{"compound": "TiCuSiP", "space_group": "P4/nmm", "method": "GAM", "remark": "without LO-TO splitting", "highest zone-center phonon [cm⁻¹]": 479}
{"compound": "In6CuCoPd8", "space_group": "No. 139", "method": "SevenNet-l3i5 (machine-learned potential)", "remark": "without LO-TO splitting", "highest zone-center phonon [cm⁻¹]": 177}
{"compound": "CoNiAl", "space_group": "P3m1", "method": "DFT-PBEsol", "remark": "without LO-TO splitting", "highest zone-center phonon [cm⁻¹]": 376}
{"compound": "Ga2Al3PAs4", "space_group": "Imm2", "method": "PET-OMat-S (machine-learned potential)", "remark": "without LO-TO splitting", "highest zone-center phonon [cm⁻¹]": 408}
{"compound": "Cu4AgRu3", "space_group": "No. 8", "method": "SevenNet-0 (machine-learned potential)", "remark": "without LO-TO splitting", "highest zone-center phonon [cm⁻¹]": 233}
{"compound": "NiCo7Ge4", "space_group": "No. 12", "method": "SevenNet-l3i5 (machine-learned potential)", "remark": "without LO-TO splitting", "highest zone-center phonon [cm⁻¹]": 277}
{"compound": "ZnZr2N", "space_group": "No. 63", "method": "DFT-PBEsol", "remark": "without LO-TO splitting", "highest zone-center phonon [cm⁻¹]": 549}
{"compound": "Hg3PbS4", "space_group": "No. 215", "method": "DFT (LDA)", "remark": "without LO-TO splitting", "highest zone-center phonon [cm⁻¹]": 289}
{"compound": "Zn2Hg4SeTe5", "space_group": "No. 8", "method": "PET-MAD-S 1.6 (machine-learned potential)", "remark": "without LO-TO splitting", "highest zone-center phonon [cm⁻¹]": 177}
{"compound": "La5As3", "space_group": "No. 193", "method": "SevenNet-0 (machine-learned potential)", "remark": "doubtful: it relaxed to a cell whose proportions differ from the given one's by over 8%; without LO-TO splitting", "highest zone-center phonon [cm⁻¹]": 151}
{"compound": "MnMgSe2", "space_group": "No. 115", "method": "PET-OMat-S (machine-learned potential)", "remark": "without LO-TO splitting", "highest zone-center phonon [cm⁻¹]": 276}
{"compound": "Al6CrZr", "space_group": "No. 123", "method": "MACE-MPA-0 (machine-learned potential)", "remark": "without LO-TO splitting", "highest zone-center phonon [cm⁻¹]": 359}